DFT results

When Zn2Rh3Nb (Cmmm) is calculated with r2SCAN, the permittivity at 633 nm (ε1) is 12 and the permittivity at 633 nm (ε2) is 19.
We ran r2SCAN+rVV10 on PtRu2La6Cl3 (C2/m) and found that its field gradient Vzz (Ru) is -6.72 ×10²¹ V/m², its field gradient's asymmetry (Ru) is 0.01, its quadrupole coupling size (Ru) is 74.7 MHz and its highest NQR line (Ru) is 22.4 MHz.
We ran r2SCAN on Ga6Fe6Gd (Immm) and found that its formation energy is -0.27 eV per atom.
When L21 SnTiFe2 is calculated with r2SCAN, the electrons per atom (filled shells, Sn 5p) is 3.3 and the band centre from the Fermi level (filled shells, Sn 5p) is -3.78 eV.
When In2ZrS3 (P21/m) is calculated with r2SCAN+rVV10, the gap slope with pressure is -201 meV/GPa, the computed gap slope with log volume is 4.69 eV and the hydrostatic bulk modulus is 23.3 GPa.
We ran r2SCAN on NbGd3O7 (Pnma) and found that its electrons per atom (filled shells, Gd 5d) is 1.1, its band centre from the valence band top (filled shells, Gd 5d) is -2.46 eV, its electrons per atom (filled shells, Gd 4f) is 7.1, its band centre from the valence band top (filled shells, Gd 4f) is -2.34 eV, its electrons per atom (filled shells, Nb 4d) is 2.5 and its band centre from the valence band top (filled shells, Nb 4d) is -4.03 eV.
We ran r2SCAN on RuMo8 (I4/mmm) (remark: metallic, and in good metals electrons carry most of the heat) and found that its bulk over shear modulus is 2.37, its longitudinal sound speed is 6.45 km/s, its transverse sound speed is 3.35 km/s, its mean sound speed is 3.75 km/s, its Debye temperature is 448 K and its minimum lattice thermal conductivity is 1.2 W/(m K).
We ran r2SCAN on Rh6CoFe (P4/mmm) and found that its resistivity times mean free path along worst axis is 7.99 ×10⁻¹⁶ Ω m² and its spin polarisation of current is 20 %.
When HfNbAs (Pnma) is calculated with r2SCAN, the computed band gap with spin-orbit coupling is 0.00 eV.
We ran r2SCAN on MnWNb14 (P4/mmm) and found that its mean Bader charge (Nb) is 0.10 e, its mean Bader charge (W) is -0.98 e and its mean Bader charge (Mn) is -0.39 e.
When Tl3(B12H12)Cl (R-3m) is calculated with r2SCAN, the electron density of states mass is 2.0 m_e, the effective density of conduction states at 300 K is 6.9e+19 per cm³, the distance to the next conduction band is 0.26 eV, the hole mass is 2.0 m_e, the hole density of states mass is 6.3 m_e and the effective density of valence states at 300 K is 4e+20 per cm³.
We ran r2SCAN on Bi2Ga4In5 (C2/m) and found that its states at Fermi level with spin-orbit coupling is 0.36 per eV per atom.
When NpSrK2Cl8 (P2/m) is calculated with r2SCAN+rVV10 shifted to the HSE06 gap, the refractive index at 589 nm (at 26° from a) is 1.80, the refractive index at 589 nm (at 28° from c) is 1.84 and the refractive index at 589 nm (along b) is 1.86.
When AgRb2ICl4 (C2/c) is calculated with r2SCAN+rVV10, the energy above hull is 125 meV/atom, the cohesive energy is 2.74 eV/atom, the density is 3.25 g/cm³ and the formation energy with spin-orbit coupling is -1.301 eV/atom.
When Sc2RuGeSi (C2/m) is calculated with HSE06, the computed band gap is 0.00 eV.
When Ta2TiSe4 (C2/m) is calculated with r2SCAN, the formation energy is -1.03 eV per atom.
When Hg4Te2SeS (I-42m) is calculated with r2SCAN+rVV10, the states at the Fermi level per eV per atom of its element (Hg 5d) is 0.002, the states at the Fermi level per eV per atom of its element (Te 5s) is 0.00, the states at the Fermi level per eV per atom of its element (Te 5p) is 0.016, the states at the Fermi level per eV per atom of its element (Se 4p) is 0.009 and the states at the Fermi level per eV per atom of its element (S 3p) is 0.009.
We ran r2SCAN on Sn3GaIr2Sr2 (Cm) and found that its absorption of a small sphere in water (400 to 700 nm) is 20 μm²/μm³ and its absorption of a small sphere in water (700 to 1350 nm) is 7.1 μm²/μm³.
When NaCl-type ScSe is calculated with r2SCAN, the interband ε2 (0.5 eV) is 5.7, the interband ε2 (0.75 eV) is 2.5, the interband ε2 (1 eV) is 2.3, the interband ε2 (1.25 eV) is 2.1, the interband ε2 (1.5 eV) is 2.3 and the interband ε2 (2 eV) is 2.0.
We ran r2SCAN+rVV10 on CsK2At3 (P-3m1) and found that its mean Bader charge (Cs) is 0.79 e, its mean Bader charge (K) is 0.82 e and its mean Bader charge (At) is -0.81 e.
When Ti3CuS6 (R-3) is calculated with r2SCAN, the electrons per atom (filled shells, Cu 3d) is 9.6, the band centre from the Fermi level (filled shells, Cu 3d) is -2.74 eV, the electrons per atom (filled shells, Ti 3d) is 2.7, the band centre from the Fermi level (filled shells, Ti 3d) is -3.59 eV, the electrons per atom (filled shells, S 3p) is 4.6 and the band centre from the Fermi level (filled shells, S 3p) is -3.92 eV.
When CrMn4O8 (C2/m) is calculated with r2SCAN+U, the formation energy is -1.98 eV per atom.
When Rb2GdInO4 (P-3m1) is calculated with r2SCAN, the formation energy is -2.28 eV per atom.
We ran HSE06 on K3Bi2PuS6 (C2/m) and found that its computed least direct gap is 2.79 eV.
When Sn4Li5Na2 (R-3m) is calculated with r2SCAN, the unscreened plasma energy of free electrons is 2.89 eV, the least unscreened plasma energy over polarisations is 0.78 eV, the lowest plasmon is 11.49 eV, the sunlight absorbed by an opaque piece is 54 %, the daylight through a 10 nm film is 35 % and the width of hyperbolic range is 0.14 eV.
When CrK2PN4 (I-4) is calculated with r2SCAN, the net magnetic moment is 0.12 μB per atom.
We ran r2SCAN+U shifted to the HSE06 gap on VAlO3 (P2_1/m) and found that its refractive index at long wavelengths is 1.89, its electronic permittivity is 3.56, its refractive index at 589 nm is 1.92, its birefringence at long wavelengths is 0.084, its birefringence at 589 nm is 0.094 and its Abbe number is 33.
When K2CsBAs2 (C2/c) is calculated with r2SCAN+rVV10, the electron density of states mass is 0.48 m_e, the effective density of conduction states at 300 K is 8.4e+18 per cm³, the distance to the next conduction band is 0.76 eV, the hole mass is 1.2 m_e, the hole density of states mass is 1.4 m_e and the effective density of valence states at 300 K is 4.1e+19 per cm³.
We ran r2SCAN on Cr2B (I4/mcm) and found that its plasma frequency is 4.18 eV, its rms Fermi velocity is 3.00 ×10⁵ m/s, its resistivity times mean free path is 9.15 ×10⁻¹⁶ Ω m², its lowest plasma frequency is 3.48 eV, its highest plasma frequency is 5.31 eV and its resistivity times mean free path along best axis is 5.56 ×10⁻¹⁶ Ω m².
When Pt8Fe2Cr (C2/m) is calculated with r2SCAN, the nearest neighbours (Fe–Pt) is 2.64 Å and the nearest neighbours (Cr–Pt) is 2.71 Å.
When CrBiCl6 (C2) is calculated with r2SCAN+U+rVV10, the sizes of spin moments (with spin-orbit coupling, Cr) is 2.73 μB.
When Rb8I3BrCl4 (R-3m) is calculated with r2SCAN+rVV10, the volume is 40.5 Å³ per atom.